Co₂Ni₄Rh₃ in P-1
functional: r2SCAN
net magnetic moment: 1.12 μB per atom

Cs₂GeI₂Br₄ in I4/mmm
functional: r2SCAN + SOC
valence spin splitting: 0.00 meV
valence spin splitting coefficient α: 0.00 eV Å
conduction spin splitting: 0.00 meV
conduction spin splitting coefficient α: 0.00 eV Å

CaIrGeSi₂ in I4mm
functional: r2SCAN
field gradient Vzz (Ca): 0.72 ×10²¹ V/m²
field gradient's asymmetry (Ca): 0.00
quadrupole coupling size (Ca): 0.707 MHz
highest NQR line (Ca): 0.151 MHz
field gradient Vzz (Ge): -9.61 ×10²¹ V/m²
field gradient's asymmetry (Ge): 0.00

VNiRu₂ in P4/mmm
functional: r2SCAN
shear modulus: 136 GPa
Young's modulus: 352 GPa
Poisson ratio: 0.29
density: 10.3 g/cm³
hydrostatic bulk modulus: 282 GPa
universal anisotropy index: 1.3

Sr₂YCo₂GaO₇ in Ima2
functional: r2SCAN+U
largest spin moment within a sphere: 2.47 μB
best other order less best altermagnet: -1.0 meV per magnetic atom

La₂Pd₃AgSi₄ in P-4m2
functional: r2SCAN
reflectance (450 nm): 45 %
reflectance (550 nm): 46 %
reflectance (633 nm): 51 %
reflectance (650 nm): 52 %

Ca₂Ga in P-62m
functional: r2SCAN
formation energy: -0.36 eV per atom

MgZrN2 in I41/amd
functional: r2SCAN
shear modulus: 142 GPa
Young's modulus: 345 GPa
Poisson ratio: 0.21
density: 5.21 g/cm³
hydrostatic bulk modulus: 193 GPa
universal anisotropy index: 0.33

WMnPd6 in P4/mmm
functional: r2SCAN
site moments (W): 0.26 μB
site moments (Mn): 4.30 μB

iron palladium (FePd) in Pmma
functional: r2SCAN
mean Bader charge (Fe): 0.62 e
mean Bader charge (Pd): -0.62 e

RbMgPdCl₆ in C2
functional: r2SCAN+rVV10
mean electron effective mass: 8.90 electron masses

Mg₈Pt₂Zn in Immm
functional: r2SCAN
wavelength (dip in reflectance): 580 nm
reflectance (dip in reflectance): 65 %